DFT results

Q: What does DFT (r2SCAN) give for orthorhombic GaO (gallium(II) oxide) (Aea2)?
A: The formation energy is -1.76 eV per atom.

Task: estimate the hybrid DFT (HSE06) result for ZnBeS2 (Pmm2).
Answer: theoretical band gap 3.92 eV

Q: What does DFT-PBEsol give for a (110)-oriented surface of cubic AlIr₄Mg₃ (Im3̄m)?
A: The surface energy is 2.00 J/m².

In the lab, Mo6CaS8 (R-3) shows a superconducting temperature of 8 K (Chevrel phase).
Task: estimate the isotropic Eliashberg theory in r²SCAN result for rhombohedral Mo₆CaS₈ (R3̄).
Answer: superconducting temperature by isotropic Eliashberg theory 23.7 K

Task: estimate the DFT (r2SCAN) result for trigonal Mg₂SrN₂ (P3̄m1).
Answer: density 3.80 g/cm³, energy above competing phases -30 meV/atom and cohesive energy 3.83 eV/atom

Task: estimate the r²SCAN+rVV10 result for monoclinic SnRbCsSiTe₄ (P2₁/c).
Answer: volume 38.8 Å³ per atom

Task: estimate the r²SCANh result for monoclinic SrC₂N₄H₂ (C2/c) (remark: without LO-TO splitting).
Answer: highest zone-center phonon 3469 cm⁻¹

Task: estimate the DFT (r2SCAN) result for the (10-14) surface of BaNiO3 (R-3m) (no spin).
Answer: surface energy 1.21 J/m²

Q: What does DFT (r2SCAN) give for rhombohedral Ti₄Zn₃MgO₁₂ (R3)?
A: The density is 4.90 g/cm³, the energy above competing phases is 35 meV/atom and the cohesive energy is 5.72 eV/atom.

Q: What does a symmetry test for polarity (on r²SCAN+rVV10's structure) give for RbLi2I2Br (P-4m2)?
A: The ideal switching field is 0 MV/cm.

Q: What does Boltzmann equation in r²SCAN+U, with Cd's mass set to 200.6 give for brannerite-type cadmium metavanadate (temperature: 300, mass of: Cd, mass: 200.6)?
A: The share of the lattice thermal conductivity that is tunnelling between modes at 300 K by the Boltzmann equation in r2SCAN+U, with one element's mass changed is 10.06 %, the share of the heat-carrying phonons' scattering that is by four-phonon collisions at 300 K by the Boltzmann equation in r2SCAN+U, with one element's mass changed is 10.8 %, the free path beyond which half of the heat is carried at 300 K by the Boltzmann equation in r2SCAN+U, with one element's mass changed is 5.6 nm, the lattice thermal conductivity along a at 300 K by the Boltzmann equation in r2SCAN+U, with one element's mass changed is 2.91 W/(m K), the lattice thermal conductivity along b at 300 K by the Boltzmann equation in r2SCAN+U, with one element's mass changed is 6.96 W/(m K) and the lattice thermal conductivity along c at 300 K by the Boltzmann equation in r2SCAN+U, with one element's mass changed is 2.84 W/(m K).

Q: What does r²SCAN+U give for monoclinic CoPbGeO₄ (P2₁)?
A: The bulk modulus is 50 GPa.